First-principles data

formula  symmetry  method  formation energy per atom [eV per atom]
AlN16ScZr12  P4/mmm, No. 123  r²SCAN  -1.8